Compound	Symmetry	Case	experimental value	Theory	Remark	Result
PtPdSi2	Pmc21	(010) surface, 18.2 Å film	-	DFT (PBEsol)	-	electronic DOS in a window of about ±0.2 eV centered on the Fermi energy 0.434 states/eV per atom
In4PAs2Sb	Pmm2	neutral vacancy on the In sublattice (V_In) (next to 2 As and 2 P), 32-atom cell, from the pure elements	-	WC	doubtful: it includes the strain energy of another functional's geometry	defect formation energy 3.4 eV
InAlSc2N4	Pmm2	-	-	DFT (LDA)	-	average bond length from Al to its 6 closest atoms 2.151 Å
Ti2NbC3	Immm	-	-	DFT (PBEsol)	-	volumetric mass density 6.042 g/cm^3; average nearest-neighbour interatomic distance 2.157 Å; lattice constant a 3.078 Å; cell length b 4.348 Å; c 9.229 Å; average bond length from Ti to its 6 closest atoms 2.168 Å
GeBi2Te4	R3m	2D form, 1 layer	bulk GeBi2Te4 (R-3m): band gap 0.2 eV (0 K)	hybrid DFT (HSE06)	-	calculated minimum direct band gap 0.900 eV
Co2Cr	I4/mmm	(101)-oriented surface, 9.5 Å film	-	PET-OMat-S (machine-learned potential)	-	surface energy σ 2.8 J/m2
Sc2GaAlO6	R3	neutral O vacancy (site 2 of 2), 40-atom cell	-	DFT (r2SCAN)	-	calculated largest spacing between adjacent energy levels near the Fermi level 2.452 eV; calculated energy gap between occupied and unoccupied states 2.452 eV
kagome FeGe	-	(10-10)-oriented surface, 14.3 Å film	-	DFT (PBE)	-	average nearest-neighbour interatomic distance 2.449 Å; film thickness measured between the outermost atomic centers 13.00 Å; min. internuclear distance 2.375 Å
InGa2As3	P3m1	-	-	HSE03	-	calculated largest spacing between adjacent energy levels near the Fermi level 0.464 eV; calculated energy gap between occupied and unoccupied states 0.464 eV
Pb3SnTe4	P4/mmm	-	-	DFT (PBE)	-	calculated largest spacing between adjacent energy levels near the Fermi level 0.280 eV; calculated energy gap between occupied and unoccupied states 0.280 eV
beta-AlH3	-	neutral vacancy on the H sublattice (V_H), 64-atom cell	-	r2SCAN+D3(BJ)	-	maximum site-projected spin moment 0.067 Bohr magnetons
CdHf2	I4/mmm	(001)-oriented surface, 13.7 Å film	-	DFT (PBE)	-	electronic DOS in a window of about ±0.2 eV centered on the Fermi energy 1.183 states/eV per atom
SnSiO4	P21	(100) surface, 13.9 Å film	-	DFT (PBE)	-	calculated bandgap 2.5 eV
RuCoNi	P21/m	(010) surface, 5.1 Å film	-	vdW-DF	doubtful: it includes the strain energy of another functional's geometry	surface energy σ 2.5 J/m2
SnCdSi2O7	C2	-	-	mBJ	-	m_e* 0.46 m_e
Al3InGa2N6	P1	-	-	DFT (r2SCAN)	doubtful: it includes the strain energy of another functional's geometry	E_form -1.0 eV atom⁻¹
NiSi2	Fm-3m	(110) surface, 7.7 Å film	-	DFT (PBEsol)	doubtful: it includes the strain energy of another functional's geometry	surface energy σ 1.4 J/m2
L12 CuAu3	-	(111)-oriented surface, 9.2 Å film	-	DFT (PBEsol)	doubtful: the k-mesh, or the interpolation on it, may be too coarse	work function 5.1 eV
Pb3SSeTe	P3m1	(11-20)-oriented surface, 8.9 Å film	-	DFT (PBE)	-	average nearest-neighbour interatomic distance 2.855 Å; film thickness measured between the outermost atomic centers 7.224 Å; min. internuclear distance 2.753 Å
InLiO2	R-3m	-	-	PBE+U	-	volume per atom 11 A^3/atom
VTa2C3	-	thin film exposing the (001) face, about 14 Å thick ({110} on the underlying cubic axes), with Nb for the outermost Ta	-	DFT (PBE)	-	work function 3.7 eV
fcc Au	-	(001)-oriented surface, 6.1 Å film	-	DFT (LDA)	-	electronic DOS in a window of about ±0.2 eV centered on the Fermi energy 0.315 states/eV per atom
Cd2HgCl6	C2/m	sheet, 2 layers	-	DFT (LDA)	-	electron affinity 5.0 eV
GaAs	-	(110) film, about 8 Å thick	-	DFT (PBEsol)	-	electron affinity 4.0 eV